First-principles data

Formula	Space group	System	Functional	Remark	Result
In₈P₃Sb₅	#8	Cm ordering, 42% unlike pairs	PET-OMat-S (machine-learned potential)	-	E_f -0.13 eV per atom
V₂Sn	#139	-	PBEsol+DMFT	-	largest paramagnetic-state d-shell local moment at long times 0.216 μB; largest unscreened (instantaneous) d-shell local moment 1.931 μB; mass enhancement m*/m 1.357
Nb₄SO₇	#146	-	r2SCAN	-	mass density 6.289 g/cm³; mean NN distance 2.087 angstrom; a 7.354 angstrom; cell parameter along the c axis 8.721 angstrom; avg. NN distance at the Nb site (6 neighbors) 2.139 angstrom
Ba2Au4InSi3	P-4m2	-	PET-OMat-S (machine-learned potential)	without LO-TO splitting	maximum zone-center phonon frequency (no LO-TO splitting) 258 1/cm
KNaZnCdSbP	#156	-	r2SCAN	-	atomic volume 26.6 A^3/atom
β-Zn₂V₂O₇	-	[010]–[100] shear strain: +5.4%	r2SCAN	-	total energy per atom referenced to zero strain 2.183 meV per atom; shear stress τ 1.194 GPa
Sc2PtAl4Si2	I4/mmm	-	OFR2	doubtful: it includes the strain energy of another functional's geometry	E_f -0.67 eV per atom
PtS2O6F2	P-3	-	LDA	-	E_f -1.25 eV per atom
MnFe₄	#12	(001) biaxial strain, ε = +1.2%	MEAM (force field)	-	total energy per atom referenced to zero strain 3.429 meV per atom; mean in-plane stress σ_∥ (positive = tensile) 3.792 GPa
KCaSbCl₆	#149	-	PET-OMat-S (machine-learned potential)	-	C44 4.86 GPa; Poisson's ratio (Voigt–Reuss–Hill average) 0.321; polycrystalline longitudinal elastic wave velocity v_l 2.928 km/s; v_t (polycrystal) 1.503 km/s; elastic-constant Debye temperature T_D 155.6 K
ε-Au₃In	-	(001) biaxial strain, ε = +2.25%	PBEsol	-	D(E) averaged from about 0.2 eV below to about 0.2 eV above E_F 0.328 states/eV per atom; mean in-plane stress σ_∥ (positive = tensile) 2.121 GPa
Sn4S6SeTe	R3m	-	PET-OMat-S (machine-learned potential)	-	lowest zone-center optical phonon frequency (negative if imaginary) 59.66 1/cm
Ir₂Pt₅Ge₃Si₅	#160	same cell size and shape as Co₂Pt₅Ge₃Si₅	PBEsol	-	computed VBM–CBM gap 0.00 eV
FeTi₂S₄	#227	-	optB86b-vdW	not the ground state	total magnetic moment per atom 0.31 μB per atom
V2Re7	P-3m1	-0.8% biaxial strain in the (0001) plane	r2SCAN	-	strain component in the direction normal to (0001) 0.662 %
Mn6SSe4Te	P3m1	-	MACE-MPA-0 (machine-learned potential)	-	modulus of rigidity (Hill average) 14.29 GPa; E_Hill 38.40 GPa; C11 62.38 GPa; C12 32.79 GPa; C13 29.55 GPa; C33 60.37 GPa